Calculated properties

With LDA+SOC, we obtain for NbV2S6 (P-31m) (remark: doubtful: it includes the strain energy of another functional's geometry) a mixing enthalpy with respect to P-3m1 VS2 and P-3m1 NbS2 of 28.63 meV atom⁻¹.